Within DFT-r2SCAN, an isolated 1.76 nm thick (11-20) slab of TaN (tantalum(III) nitride) (space group No. 187) (12 atomic layers, 300 K, current along [0001]) (remark: not checked against measurements; magnetic here, unlike the bulk, perhaps spuriously) is found to have a ballistic Landauer conductance per unit width at μ − EF = -0.2 eV of 5.81 G₀/nm, a ballistic Landauer conductance per unit width at μ − EF = -0.1 eV of 5.94 G₀/nm, a ballistic Landauer conductance per unit width at μ − EF = +0.1 eV of 6.19 G₀/nm and a ballistic Landauer conductance per unit width at μ − EF = +0.2 eV of 5.22 G₀/nm.
Within PBEsol on rescaled r²SCAN geometries, an isolated 3.08 nm thick (100) slab of Ag (metallic silver) (space group No. 225) (15 atomic layers, 300 K, current along [001]) (remark: not checked against measurements) is found to have a width-normalised Sharvin conductance GSh/W of 33.0 G₀/nm, a Sharvin conductance per unit cross section GSh/A of 0.841 ×10¹⁵ S/m², a ballistic G/A as a fraction of the bulk value of 0.966 and a bulk-normalized conductivity (CRTA, same τ as bulk) of 0.940.
An isolated 1.74 nm thick (112) slab of TaP (tantalum monophosphide) (space group No. 109) (16 atomic layers, unlike faces with the top one Ta-terminated, 300 K, current along [11-1]) was studied in PBEsol + non-self-consistent spin-orbit coupling on rescaled r²SCAN geometries (remark: not checked against measurements; functionals differ widely on its moments), where its width-normalised Sharvin conductance GSh/W equals 2.91 G₀/nm, its Sharvin conductance per unit cross section GSh/A equals 0.130 ×10¹⁵ S/m², its ballistic G/A as a fraction of the bulk value equals 5.53 and its bulk-normalized conductivity (CRTA, same τ as bulk) equals 3.31.
A free-standing 0.21 nm thick (110) film of RhAl (space group Pm-3m) (1 atomic layer, 300 K, current along [1-10]) was studied in PBEsol on rescaled r²SCAN geometries (remark: not checked against measurements), where its width-normalised Sharvin conductance GSh/W equals 3.43 G₀/nm, its Sharvin conductance per unit cross section GSh/A equals 1.27 ×10¹⁵ S/m², its ballistic G/A as a fraction of the bulk value equals 2.99, its bulk-normalized conductivity (CRTA, same τ as bulk) equals 2.60 and its majority-spin ballistic conductance fraction G_maj/(G_maj + G_min) equals 48 %.